{"formula": "WRh3", "sg": "P63/mmc", "case": "Ir substituting for Rh, 1 in 18", "xc": "MACE-MPA-0 (machine-learned potential)", "substitution energy E_sub [eV]": -0.14}
{"formula": "In4Ga3AlSb8", "sg": "Cm, monoclinic", "case": "Si substituting for Ga (Si(Ga)) (site 2 of 3), on 1 of 6 sublattice sites", "xc": "MACE-MPA-0 (machine-learned potential)", "substitution energy E_sub [eV]": 1.12}